Computed values

Formula; Symmetry; Functional; Bulk elastic modulus [GPa]
ordered K0.25Na0.25Li0.5BeSb0.75P0.25; Cm, No. 8; PET-OMAD-S (machine-learned potential); 40
NbTi; Pm-3m, No. 221; PBEsol; 146
AsBa2ISe2Sr2; P2/m, No. 10; PBEsol; 36
In2O5Zn2; R3m, No. 160; PBEsol; 147